DFT results

DFT (r2SCAN) predicts that interstitial fluorine next to platinum at a substitutional site in Si-I (charge 0, C1 but nearly Cs symmetry, atom: the defect's F, with 2 Si as neighbours) has an Einstein frequency along the stiffest axis (all other atoms fixed) of 494 cm⁻¹, an Einstein wavenumber along the intermediate principal axis (all other atoms fixed) of 140 cm⁻¹ and a ν̃_E (softest axis, all other atoms fixed) of 124 cm⁻¹.
r²SCAN+rVV10 predicts that a 5-layer stack of WSe2 in AbA BcB AbA BcB CaC stacking (sites lettered from the bottom, anions in capitals) (remark: not checked against measurements) has a conduction band minimum at 0.56 of the way along Γ–K relative to the top vacuum level of -3.878 eV, a layer 1 character of the conduction-band minimum (bottom layer = 1) of 10 %, a layer 2 character of the conduction-band minimum (bottom layer = 1) of 24 %, a layer 3 character of the conduction-band minimum (bottom layer = 1) of 39 %, a layer 4 character of the conduction-band minimum (bottom layer = 1) of 21 % and a layer 5 character of the conduction-band minimum (bottom layer = 1) of 5 %.